First-principles data

Task: estimate the DFT (r2SCAN) result for Ru<sub>2</sub>LaBaGe<sub>2</sub> [No. 99].
Answer: modulus of elasticity in shear 28.0 GPa, tensile modulus 68.9 GPa, Poisson coefficient 0.23, ρ 6.95 g cm⁻³, bulk modulus (K) 28.7 GPa and universal anisotropy index (5G_V/G<sub>R</sub> + K<sub>V</sub>/K<sub>R</sub> − 6) 4.1

Q: What does DFT (r2SCAN) give for Al<sub>5</sub>AuS<sub>8</sub> [No. 216]?
A: The modulus of elasticity in shear is 37.8 GPa, the tensile modulus is 100 GPa, the Poisson coefficient is 0.33, the ρ is 3.79 g cm⁻³, the bulk modulus (K) is 96.4 GPa and the universal anisotropy index (5G_V/G<sub>R</sub> + K<sub>V</sub>/K<sub>R</sub> − 6) is 1.1.

Q: What does DFT (r2SCAN) give for ErCoSi [Pnma]?
A: The modulus of elasticity in shear is 67.6 GPa, the tensile modulus is 168 GPa, the Poisson coefficient is 0.24, the ρ is 8.69 g cm⁻³, the bulk modulus (K) is 106 GPa and the universal anisotropy index (5G_V/G<sub>R</sub> + K<sub>V</sub>/K<sub>R</sub> − 6) is 0.89.

Task: estimate the DFT (r2SCAN) result for Ga<sub>3</sub>AuZr<sub>4</sub> [No. 25].
Answer: modulus of elasticity in shear 52.1 GPa, tensile modulus 137 GPa, Poisson coefficient 0.32, ρ 8.14 g cm⁻³, bulk modulus (K) 123 GPa and universal anisotropy index (5G_V/G<sub>R</sub> + K<sub>V</sub>/K<sub>R</sub> − 6) 3.7

Q: What does DFT (r2SCAN) give for MnNdAsO [No. 129]?
A: The modulus of elasticity in shear is 42.9 GPa, the tensile modulus is 108 GPa, the Poisson coefficient is 0.26, the ρ is 6.50 g cm⁻³, the bulk modulus (K) is 74.7 GPa and the universal anisotropy index (5G_V/G<sub>R</sub> + K<sub>V</sub>/K<sub>R</sub> − 6) is 0.44.

Q: What does DFT (r2SCAN) give for chalcopyrite InGaP2 [I-42d]?
A: The modulus of elasticity in shear is 44.3 GPa, the tensile modulus is 112 GPa, the Poisson coefficient is 0.26, the ρ is 4.48 g cm⁻³, the bulk modulus (K) is 77.3 GPa and the universal anisotropy index (5G_V/G<sub>R</sub> + K<sub>V</sub>/K<sub>R</sub> − 6) is 0.53.

Task: estimate the DFT (r2SCAN) result for CeMn4Al8 [I4/mmm].
Answer: modulus of elasticity in shear 77.9 GPa, tensile modulus 180 GPa, Poisson coefficient 0.16, ρ 4.65 g cm⁻³, bulk modulus (K) 86.9 GPa and universal anisotropy index (5G_V/G<sub>R</sub> + K<sub>V</sub>/K<sub>R</sub> − 6) 0.16

Task: estimate the DFT (r2SCAN) result for Cd<sub>3</sub>Gd [No. 194].
Answer: modulus of elasticity in shear 17.5 GPa, tensile modulus 48.0 GPa, Poisson coefficient 0.37, ρ 8.68 g cm⁻³, bulk modulus (K) 60.8 GPa and universal anisotropy index (5G_V/G<sub>R</sub> + K<sub>V</sub>/K<sub>R</sub> − 6) 2.2

Q: What does DFT (r2SCAN) give for Cu<sub>2</sub>Bi<sub>2</sub>O<sub>2</sub>TeSe [No. 99]?
A: The modulus of elasticity in shear is 28.8 GPa, the tensile modulus is 77.0 GPa, the Poisson coefficient is 0.34, the ρ is 8.82 g cm⁻³, the bulk modulus (K) is 78.5 GPa and the universal anisotropy index (5G_V/G<sub>R</sub> + K<sub>V</sub>/K<sub>R</sub> − 6) is 0.76.

Task: estimate the r2SCAN+rVV10 result for Al<sub>2</sub>ZnTeSe<sub>3</sub> [No. 1].
Answer: modulus of elasticity in shear 26.1 GPa, tensile modulus 65.4 GPa, Poisson coefficient 0.25, ρ 4.51 g cm⁻³, bulk modulus (K) 44.0 GPa and universal anisotropy index (5G_V/G<sub>R</sub> + K<sub>V</sub>/K<sub>R</sub> − 6) 1.0

Task: estimate the r2SCAN+U result for Mn<sub>2</sub>Zn<sub>3</sub>O<sub>7</sub> [No. 36].
Answer: modulus of elasticity in shear 93.1 GPa, tensile modulus 243 GPa, Poisson coefficient 0.30, ρ 6.05 g cm⁻³, bulk modulus (K) 204 GPa and universal anisotropy index (5G_V/G<sub>R</sub> + K<sub>V</sub>/K<sub>R</sub> − 6) 0.07

Task: estimate the DFT (r2SCAN) result for SnAl<sub>2</sub>AgBa [No. 107].
Answer: modulus of elasticity in shear 30.3 GPa, tensile modulus 76.4 GPa, Poisson coefficient 0.26, ρ 5.55 g cm⁻³, bulk modulus (K) 53.3 GPa and universal anisotropy index (5G_V/G<sub>R</sub> + K<sub>V</sub>/K<sub>R</sub> − 6) 0.36

Q: What does DFT (r2SCAN) give for Ni<sub>12</sub>Ca [No. 139]?
A: The modulus of elasticity in shear is 78.7 GPa, the tensile modulus is 203 GPa, the Poisson coefficient is 0.29, the ρ is 8.00 g cm⁻³, the bulk modulus (K) is 163 GPa and the universal anisotropy index (5G_V/G<sub>R</sub> + K<sub>V</sub>/K<sub>R</sub> − 6) is 0.28.

Q: What does DFT (r2SCAN) give for MoNb<sub>7</sub> [No. 123]?
A: The modulus of elasticity in shear is 30.7 GPa, the tensile modulus is 87.2 GPa, the Poisson coefficient is 0.42, the ρ is 8.78 g cm⁻³, the bulk modulus (K) is 186 GPa and the universal anisotropy index (5G_V/G<sub>R</sub> + K<sub>V</sub>/K<sub>R</sub> − 6) is 2.6.

Task: estimate the DFT (r2SCAN) result for CaY2Ga9 [P4/mmm].
Answer: modulus of elasticity in shear 40.0 GPa, tensile modulus 99.2 GPa, Poisson coefficient 0.24, ρ 6.05 g cm⁻³, bulk modulus (K) 63.6 GPa and universal anisotropy index (5G_V/G<sub>R</sub> + K<sub>V</sub>/K<sub>R</sub> − 6) 0.02

Q: What does DFT (r2SCAN) give for MgRh6SiSb3 [P-6m2]?
A: The modulus of elasticity in shear is 35.1 GPa, the tensile modulus is 98.7 GPa, the Poisson coefficient is 0.40, the ρ is 9.35 g cm⁻³, the bulk modulus (K) is 172 GPa and the universal anisotropy index (5G_V/G<sub>R</sub> + K<sub>V</sub>/K<sub>R</sub> − 6) is 2.3.

Task: estimate the r2SCAN+U result for VTaO<sub>4</sub> [No. 14].
Answer: modulus of elasticity in shear 108 GPa, tensile modulus 281 GPa, Poisson coefficient 0.29, ρ 7.35 g cm⁻³, bulk modulus (K) 226 GPa and universal anisotropy index (5G_V/G<sub>R</sub> + K<sub>V</sub>/K<sub>R</sub> − 6) 1.4

Task: estimate the DFT (r2SCAN) result for Mg5AuGa2 [Pbam].
Answer: modulus of elasticity in shear 23.2 GPa, tensile modulus 61.0 GPa, Poisson coefficient 0.31, ρ 4.94 g cm⁻³, bulk modulus (K) 54.1 GPa and universal anisotropy index (5G_V/G<sub>R</sub> + K<sub>V</sub>/K<sub>R</sub> − 6) 0.60

Task: estimate the DFT (r2SCAN) result for La2CuSn [P21/m].
Answer: modulus of elasticity in shear 24.0 GPa, tensile modulus 62.4 GPa, Poisson coefficient 0.30, ρ 6.54 g cm⁻³, bulk modulus (K) 52.2 GPa and universal anisotropy index (5G_V/G<sub>R</sub> + K<sub>V</sub>/K<sub>R</sub> − 6) 0.41

Q: What does DFT (r2SCAN) give for AlZn<sub>2</sub>AgLa<sub>4</sub> [No. 166]?
A: The modulus of elasticity in shear is 24.3 GPa, the tensile modulus is 62.9 GPa, the Poisson coefficient is 0.29, the ρ is 6.27 g cm⁻³, the bulk modulus (K) is 50.4 GPa and the universal anisotropy index (5G_V/G<sub>R</sub> + K<sub>V</sub>/K<sub>R</sub> − 6) is 1.0.

Q: What does DFT (r2SCAN) give for Cu4Zn8Sn [I4/mmm]?
A: The modulus of elasticity in shear is 10.3 GPa, the tensile modulus is 29.9 GPa, the Poisson coefficient is 0.45, the ρ is 7.97 g cm⁻³, the bulk modulus (K) is 102 GPa and the universal anisotropy index (5G_V/G<sub>R</sub> + K<sub>V</sub>/K<sub>R</sub> − 6) is 15.

Task: estimate the DFT (r2SCAN) result for La3Rh2 [R-3c].
Answer: modulus of elasticity in shear 16.7 GPa, tensile modulus 45.0 GPa, Poisson coefficient 0.35, ρ 7.02 g cm⁻³, bulk modulus (K) 49.9 GPa and universal anisotropy index (5G_V/G<sub>R</sub> + K<sub>V</sub>/K<sub>R</sub> − 6) 0.05

Q: What does DFT (r2SCAN) give for Rh<sub>4</sub>Y<sub>3</sub>La [No. 166]?
A: The modulus of elasticity in shear is 20.0 GPa, the tensile modulus is 56.6 GPa, the Poisson coefficient is 0.41, the ρ is 8.19 g cm⁻³, the bulk modulus (K) is 108 GPa and the universal anisotropy index (5G_V/G<sub>R</sub> + K<sub>V</sub>/K<sub>R</sub> − 6) is 0.66.

Q: What does DFT (r2SCAN) give for GeIrS [No. 14]?
A: The modulus of elasticity in shear is 98.0 GPa, the tensile modulus is 243 GPa, the Poisson coefficient is 0.24, the ρ is 9.85 g cm⁻³, the bulk modulus (K) is 155 GPa and the universal anisotropy index (5G_V/G<sub>R</sub> + K<sub>V</sub>/K<sub>R</sub> − 6) is 0.36.

Task: estimate the DFT (r2SCAN) result for In<sub>2</sub>YLa [No. 47].
Answer: modulus of elasticity in shear 29.6 GPa, tensile modulus 75.4 GPa, Poisson coefficient 0.27, ρ 6.65 g cm⁻³, bulk modulus (K) 54.7 GPa and universal anisotropy index (5G_V/G<sub>R</sub> + K<sub>V</sub>/K<sub>R</sub> − 6) 1.3

Q: What does r2SCAN+rVV10 give for Ba3PN [Pmc21]?
A: The modulus of elasticity in shear is 11.1 GPa, the tensile modulus is 29.8 GPa, the Poisson coefficient is 0.34, the ρ is 4.92 g cm⁻³, the bulk modulus (K) is 26.3 GPa and the universal anisotropy index (5G_V/G<sub>R</sub> + K<sub>V</sub>/K<sub>R</sub> − 6) is 2.6.

Task: estimate the DFT (r2SCAN) result for Mg5Rh4Cu [P4/mmm].
Answer: modulus of elasticity in shear 60.5 GPa, tensile modulus 154 GPa, Poisson coefficient 0.28, ρ 6.69 g cm⁻³, bulk modulus (K) 115 GPa and universal anisotropy index (5G_V/G<sub>R</sub> + K<sub>V</sub>/K<sub>R</sub> − 6) 0.36

Task: estimate the r2SCAN+U result for CaFeO<sub>5</sub>As [No. 19].
Answer: modulus of elasticity in shear 47.4 GPa, tensile modulus 119 GPa, Poisson coefficient 0.25, ρ 4.15 g cm⁻³, bulk modulus (K) 73.2 GPa and universal anisotropy index (5G_V/G<sub>R</sub> + K<sub>V</sub>/K<sub>R</sub> − 6) 0.45

Q: What does DFT (r2SCAN) give for Ti<sub>2</sub>AuS<sub>4</sub> [No. 227]?
A: The modulus of elasticity in shear is 27.3 GPa, the tensile modulus is 75.0 GPa, the Poisson coefficient is 0.37, the ρ is 5.18 g cm⁻³, the bulk modulus (K) is 97.6 GPa and the universal anisotropy index (5G_V/G<sub>R</sub> + K<sub>V</sub>/K<sub>R</sub> − 6) is 0.38.

Task: estimate the r2SCAN+U result for MnO<sub>2</sub> [No. 84].
Answer: modulus of elasticity in shear 33.5 GPa, tensile modulus 89.9 GPa, Poisson coefficient 0.34, ρ 3.46 g cm⁻³, bulk modulus (K) 91.9 GPa and universal anisotropy index (5G_V/G<sub>R</sub> + K<sub>V</sub>/K<sub>R</sub> − 6) 28
In experiments on MnO2 (pyrolusite, P42/mnm), the bulk modulus is 260 GPa (isothermal). In experiments on MnO2 (β, polianite, P42/mnm), the density is 5.2 g/cm³ (well-formed crystals).

Task: estimate the DFT (r2SCAN) result for YScPdAu [Amm2].
Answer: modulus of elasticity in shear 27.2 GPa, tensile modulus 74.5 GPa, Poisson coefficient 0.37, ρ 8.54 g cm⁻³, bulk modulus (K) 93.2 GPa and universal anisotropy index (5G_V/G<sub>R</sub> + K<sub>V</sub>/K<sub>R</sub> − 6) 0.61

Q: What does DFT (r2SCAN) give for ZrCr2Al5 [I4/mmm]?
A: The modulus of elasticity in shear is 81.5 GPa, the tensile modulus is 195 GPa, the Poisson coefficient is 0.20, the ρ is 4.32 g cm⁻³, the bulk modulus (K) is 107 GPa and the universal anisotropy index (5G_V/G<sub>R</sub> + K<sub>V</sub>/K<sub>R</sub> − 6) is 0.58.